Calculated properties

| Crystal | Space group | System | Method | Remark | Result |
|---|---|---|---|---|---|
| amorphous Ta2O5 with 4.7 OH per nm² | - | C atom (in C8H20N2OTa; bonded to N and 3 C) of the adsorbed product of the step O-Ta(NtBu)(NEt2)2* + H2O → O-Ta(NtBu)(NEt2)(OH)* + HNEt2 (earlier: Ta(NtBu)(NEt2)3 binds at O-H and loses NEt2 as HNEt2), coverage 0.79 per nm² | r2SCAN on r2SCAN+rVV10 geometries | one small patch, and a learned potential made the glass; the surface is metastable, as it has a lower form; the product may have lower forms | Q_Bader of C (ground state) 0.48 e; Bader charge of C with the core hole (hole charge included) -0.67 e; gain in QTAIM electron population of the adsorbate due to the core hole (exaggerates the charge transfer) 0.10 |
| bare, unpassivated (1̄11) surface of the monoclinic polymorph of ZrO₂ | - | C atom (bonded to O and Co; one of 5 alike) of intact adsorbed dicobalt hexacarbonyl tert-butylacetylene, adsorbed at a surface density of 0.75 × 10¹⁴ per cm² | r2SCAN on r2SCAN+rVV10 geometries | at best metastable, as a reacted form is lower; less sure, as electrons probably drifted into a level that the hole pulls down | Bader charge of C with the core hole (hole charge included) 0.45 e; gain in QTAIM electron population of the adsorbate due to the core hole (exaggerates the charge transfer) 0.15 |
| bare wurtzite ZnO(10-10) | - | C atom (in C4H12NSi; bonded to 2 H, N and C; one of 2 alike) of the adsorbed product of the step SiH2(NEt2)2 → SiH2(NEt2)* + NEt2*, coverage 0.75 per nm² | r2SCAN on r2SCAN+rVV10 geometries | the product may have lower forms | Q_Bader of C (ground state) 0.43 e; Bader charge of C with the core hole (hole charge included) -0.75 e; gain in QTAIM electron population of the adsorbate due to the core hole (exaggerates the charge transfer) 0.15 |
| (0001) face of hexagonal-phase La₂O₃ after hydroxylation, with OH at an areal density of 10.0 nm⁻² | - | C atom (bonded to H, N and C; one of 2 alike) of intact adsorbed pyridine, adsorbed at a surface density of 0.83 × 10¹⁴ per cm² | r2SCAN on r2SCAN+rVV10 geometries | one of several forms of this termination; the surface is metastable, as it has a lower form | Q_Bader of C (ground state) 0.52 e |
| Si₃N₄(0001) (β phase, NH₂: 6.0 nm⁻², NH: 6.0 nm⁻²) | - | C atom (in C4H13N2Si; bonded to 3 H and C; one of 2 alike) of the adsorbed product of the step N-SiH2(NEt2)* + NH2 → N-SiH(NH2)(NEt2)* + H (earlier: SiH2(NEt2)2 binds at N-H and loses NEt2 as HNEt2), adsorbed at a surface density of 0.67 × 10¹⁴ per cm² | r2SCAN on r2SCAN+rVV10 geometries | the product may have lower forms | Q_Bader of C (ground state) -0.01 e; Bader charge of C with the core hole (hole charge included) -1.11 e; gain in QTAIM electron population of the adsorbate due to the core hole (exaggerates the charge transfer) 0.06; range of initial-state C 1s core-level shifts among like atoms (max − min) 0.14 eV |
| clean, distorted cubic TaN(100) surface | - | C atom (bonded to 3 H and Al, and to Ta of the surface) of intact adsorbed AlMe2(OiPr), adsorbed at a surface density of 0.65 × 10¹⁴ per cm² | r2SCAN on r2SCAN+rVV10 geometries | the thin slab distorts; the surface is metastable, as it has a lower form | Q_Bader of C (ground state) -0.64 e; Bader charge of C with the core hole (hole charge included) -1.42 e; gain in QTAIM electron population of the adsorbate due to the core hole (exaggerates the charge transfer) 0.36 |
| O-terminated TiN(111) (1 ML of O on the sites of the next N layer, with H on one third of the O atoms) | - | C atom (in C12H35HfN4; bonded to 3 H and C; one of 4 alike) of reacted Hf(NEtMe)4 (turned into C12H35HfN4 (with H3 from the slab, on O)), adsorbed at a surface density of 0.62 × 10¹⁴ per cm² | r2SCAN on r2SCAN+rVV10 geometries | an idealized termination; other products may be lower | Q_Bader of C (ground state) -0.03 e; range of initial-state C 1s core-level shifts among like atoms (max − min) 0.48 eV |
| hexagonal Re | P6₃/mmc | carbon in an interstitial position, C at its preferred site, with 6 Re in its coordination shell | r2SCAN meta-GGA | - | Bader charge on C -1.31 e; C Bader volume 7.3 Å^3 |
| bare amorphous HfO₂ substrate | - | C atom (in C2H5S; bonded to 2 H, C and S) of reacted EtSH (split into C2H5S (on Hf) and H (on O)), adsorbed at a surface density of 0.84 × 10¹⁴ per cm² | r2SCAN on r2SCAN+rVV10 geometries | one small patch, and a learned potential made the glass; other products may be lower | Q_Bader of C (ground state) -0.04 e; Bader charge of C with the core hole (hole charge included) -1.10 e; gain in QTAIM electron population of the adsorbate due to the core hole (exaggerates the charge transfer) 0.21 |
| Ru(0001), with a full layer of H in fcc hollows | - | C atom (in a molecule with no bond to the surface; bonded to 3 H and Si; one of 3 alike) of intact adsorbed trimethyl(pyrrolidino)silane, coverage 0.99 per nm² | r2SCAN on r2SCAN+rVV10 geometries | the hole is probably overscreened in this small cell | Bader charge of C with the core hole (hole charge included) -1.42 e; gain in QTAIM electron population of the adsorbate due to the core hole (exaggerates the charge transfer) 0.24 |
| bare Ni(111) surface | - | C atom (in C2H5Zn; bonded to 3 H and C) of the adsorbed product of the step ZnEt2 → ZnEt* + Et*, adsorbed at a surface density of 1.20 × 10¹⁴ per cm² | r2SCAN on r2SCAN+rVV10 geometries | the product may have lower forms | Q_Bader of C (ground state) 0.01 e |
| α-cristobalite SiO₂(101) with 4.9 Q³ silanols/nm² | - | C atom (in CH5InN; bonded to 3 H and In) of the adsorbed product of the step O-InMe2* + NH3 → O-InMe(NH2)* + CH4 (earlier: InMe3 binds at O-H and loses Me as CH4), adsorbed at a surface density of 0.61 × 10¹⁴ per cm² | r2SCAN on r2SCAN+rVV10 geometries | the product may have lower forms | Q_Bader of C (ground state) -0.32 e; Bader charge of C with the core hole (hole charge included) -1.18 e; gain in QTAIM electron population of the adsorbate due to the core hole (exaggerates the charge transfer) 0.14 |